Simulation summary

formula, space group, method, formation enthalpy [eV/atom]
NbTi3C3N, "Pm-3m, #221", r2SCAN, -1.2